| Compound | System | Functional | Remark | Energy of the transition state relative to the gas-phase reactant [eV] |
|---|---|---|---|---|
| the reaction Mo(CH2CHCH2)Cp(CO)2* → MoCp(CO)2* + CH2CHCH2* on Mo(110) precovered with 1.1 (Cp) per nm² | 1.75 nm² cell | rev-vdW-DF2 | this method missed its lab check on clean surfaces' barriers; the saddle has no imaginary mode on a rigid slab | -5.04 |